{"formula": "amorphous HfO2 with 6.7 OH per nm²", "case": "Hf atom (in C7H11HfN; bonded to N and 5 C, and to 3 O of the surface) of the adsorbed product of the step O-H* + O-Hf(C5H5)(NMe2)2* → (O)2Hf(C5H5)(NMe2)* + HNMe2 (earlier: HfCp(NMe2)3 binds at O-H and loses NMe2 as HNMe2), coverage 0.84 per nm²", "xc": "r²SCAN ΔSCF on r²SCAN+rVV10 geometries", "remark": "its lab check passed, but had no case like this; one small patch, and a learned potential made the glass; its calibration, in a metal, may not carry over; the product may have lower forms; less sure for a transition metal in a compound", "core-level Hf 4f7/2 binding energy (from the vacuum level of the adsorbate-free surface, calibrated to one measured line) [eV]": 20.58}